First-principles data

Within transition-state theory on optB88-vdW//r²SCAN+rVV10, the reaction OH* + Si(nBu)(OH)3 → C4H11O3Si* + H2O (Si(nBu)(OH)3 = butyltrihydroxysilane) on amorphous SiO2 with 4.1 OH/nm² (1.45 nm² supercell, gas pressure 10 Pa) (remark: r2SCAN+rVV10 missed its lab check on sticking probabilities; one patch of a glass that a learned potential made; the reference surface relaxed to a lower form; the slab has a lower form; with estimated vibrations) is found to have a log10 of the reverse rate constant in s⁻¹ at 250 °C of 5.2 and a log10 γ (γ = reaction probability per collision) at 250 °C of -5.7.

Within transition-state theory on ωB97M-V//r²SCAN+rVV10, the reaction [C4H9O3P]H* + Hf(NEtMe)4 → [C4H9O3P]Hf(NEtMe)3* + HNEtMe (Hf(NEtMe)4 = tetrakis(ethylmethylamido)hafnium) at a full inhibitor layer of butylphosphonic acid (bound by BuPO3H2 + OH* → PC4H10O3* + H2O; 3.3 per nm²), less one molecule per cell, on amorphous HfO2 with 6.7 OH per nm² (1.19 nm² cell, gas at 10 Pa) (remark: not checked against measurements; an unconfirmed saddle; one patch of a glass that a learned potential made; other bonds change too; with estimated vibrations) is found to have a log10 of the reverse rate constant in s⁻¹ at 250 °C of 7.5.